Simulation summary

Q: What does rev-vdW-DF2 on r2SCAN+rVV10 geometries give for one Ar atom in organosilicate glass (SiCOH) with CH2 as a quarter of its bridges (modelled as Si32C16O48H32) (at one cell's bottleneck, in a ring of 11 Si, 3 C and 8 O atoms, centred 0.89 Å from the nearest atom of the undisturbed glass, closest contact Ar to H 2.37 Å) (remark: not checked against measurements; the glass is a bond-switching model)?
A: The permeation energy barrier ΔE_perm (top of the easiest pathway through the glass, with the free gas as zero) is 1.18 eV and the diffusion energy barrier ΔE_diff (top of the easiest pathway through the glass, with the lowest-energy site as zero) is 1.41 eV.

Q: What does LAK on r2SCAN geometries give for a Zn atom (bonded to 4 O; to 5 O without the defect; 2.25 Å from the defect) at an O vacancy holding one H (charge +1; as H on metal; the missing O was bonded to 2 In and 2 Zn; nearest metals In at 2.0 Å, Zn at 2.2 Å, In at 2.3 Å, Zn at 2.6 Å and In at 3.4 Å) in amorphous In-Ga-Zn oxide (In:Ga:Zn = 4:2:3) (remark: such values missed their lab check; a learned potential made the glass; the sign means little, as η is near 1)?
A: The ⁶⁷Zn quadrupolar coupling constant C_Q is -12.5 MHz.

Q: What does PBEsol (partly with r2SCAN force constants) + T-matrix and Boltzmann transport give for Fe on C's site in 3C-SiC in F-43m (charge +1, 1 unpaired electron, Fe relaxed off the site, like an interstitial beside a vacancy, no free-carrier scattering) (remark: the same calculation in r2SCAN missed its lab check on dopants that give free carriers; the defect's scattering is probably a little low; leaves out scattering by the defect's spin or reorientation; may not be converged in the phonon mesh; rough, as it's largely extrapolated to long waves; from a small supercell, whose images affect the defect strongly; rough, as it relaxed to another structure than r2SCAN's; that move may be an artifact of one k-point; sensitive to a small gap between the defect's levels)?
A: The κph (T = 300 K, n_def = 1 × 10²¹ cm⁻³) is 54.6 W/(m·K).

Task: estimate the transition-state theory on rev-vdW-DF2//r2SCAN+rVV10 result for MoCl5 adsorbed on a full inhibitor layer of trimethoxy(propyl)silane (bound by Si(nPr)(OMe)3 + H* → SiC5H13O2* + CH4O; 2.0 per nm²), less one molecule per cell, on amorphous TiO2 with 4.1 OH per nm² (1.46 nm² cell, gas at 10 Pa) (remark: not checked against measurements; one patch of a glass that a learned potential made; with estimated vibrations).
Answer: log₁₀ of the equilibrium fractional surface coverage of the undissociated molecule at 400 °C, reactions excluded -3.9

Task: estimate the ωB97M(2)//PBE0-D3(BJ) result for the gas-phase reaction Pt(CH3)3Cp → Pt(CH3)2 + cyclo[CH(CH3)CHCHCHCH] (remark: the same calculation in ωB97M-V missed its lab check on main-group barriers).
Answer: enthalpy of activation at 298 K for a single step 193.2 kJ mol⁻¹

Task: estimate the r2SCAN on HSE06 geometries result for a vacancy of Ga next to a vacancy of N in wurtzite GaN in P63mc (charge +1, spin 1/2, about C1 symmetry, nucleus: Ga with 4 N at 1.93 to 1.96 Å, 1.93 Å from the atom with the most spin) (remark: the isotropic part lacks core polarization; in a test radical the isotropic part was over 25% off the all-electron value).
Answer: ⁶⁹Ga isotropic hyperfine coupling -98.4 MHz and anisotropic part (A∥ − a_iso)/2 of the ⁶⁹Ga hyperfine interaction 1.12 MHz

Q: What does HSE06 hybrid DFT give for interstitial tungsten (W_i) in monoclinic hafnium oxide (charge -3, spin 1/2, about C1 symmetry, nucleus: O with 4 Hf at 2.11 to 2.26 Å, 3.64 Å from the atom with the most spin) (remark: this charge is never the stable one)?
A: The smallest-magnitude principal value of the ¹⁷O hyperfine tensor is -7.46 MHz, the ¹⁷O principal hyperfine coupling constant (middle by magnitude) is -7.58 MHz, the ¹⁷O A-tensor eigenvalue of largest magnitude is -15.8 MHz and the core-polarisation term of the isotropic ¹⁷O HFCC is 1.73 MHz.

Q: What does rev-vdW-DF2 give for OCCHCO(ads) → CHCO(ads) + CO(ads) on Ru(10-11) (remark: not checked against measurements)?
A: The energy of reaction with all species adsorbed separately is -0.33 eV.

Task: estimate the HSE06 on r2SCAN+rVV10 geometries result for polar Pca2₁ HfO2 containing Cd on 3.12% of cation sites together with compensating O-site vacancies on 1.56% of O sites (σ = 0, one Hf31CdO63 SQS supercell, coherent polarization reversal with polar/spacer layer exchange) (remark: not checked against measurements; may be too low, as this method's own top may lie elsewhere; another path to the same state is lower).
Answer: ferroelectric switching barrier 57.2 meV per formula unit

Task: estimate the HSE06 hybrid DFT result for an antimony atom occupying a silicon lattice site (SbSi) in zinc-blende Ge0.5Si0.5 in F-43m (remark: a further charge may be stable; this method missed its lab check).
Answer: upper limit of the stable charge-state range 1 e and lowest stable charge state q 0.00 e

Task: estimate the scalar-relativistic r2SCAN result for an isolated pair of neutral Ca and Re atoms (lowest electronic state found, relative to the separate atoms) (remark: not checked against measurements; lacks spin-orbit coupling, which matters here).
Answer: interatomic potential at 1 Å 138.4 eV, interatomic potential at 1.1 Å 86.94 eV, interatomic potential at 1.2 Å 55.25 eV, interatomic potential at 1.3 Å 34.73 eV, interatomic potential at 1.4 Å 21.37 eV and interatomic potential at 1.5 Å 12.92 eV

Q: What does RPBE//r2SCAN+rVV10 give for the reaction HCl(g) → HCl(surface, split or whole) on Si(100)-(2×1):H (one H on each dimer atom) after adsorbing 0.8 HCl per nm² (1.18 nm² surface cell) (remark: r2SCAN+rVV10 missed its lab check on metals; a rebuilt layer, which a real surface needn't reach)?
A: The mean differential reaction energy over the range from zero to this coverage is -0.56 eV.